Calculated properties

1. adlayer of tmeda on Al-terminated NiAl(100), 1.49 nm² cell, tmeda: tetramethylethylenediamine: r2SCAN+rVV10//rev-vdW-DF2 (remark: not checked against measurements) mean adsorption energy per adsorbate (negative if bound) (0.7 per nm²) -1.96 eV, mean adsorption energy per adsorbate (negative if bound) (1.3 per nm²) -1.82 eV, mean adsorption energy per adsorbate (negative if bound) (2.7 per nm²) -1.27 eV
2. CH3 adlayer on the Al-terminated Ni2Al3 (10-11) facet, periodic surface cell of 1.21 square nanometres: rev-vdW-DF2 (remark: not checked against measurements; the surface itself rearranges; may be far too high, as forms that rebuild the surface were set aside) mean adsorption energy per adsorbate (negative if bound) (11.6 per nm²) -1.77 eV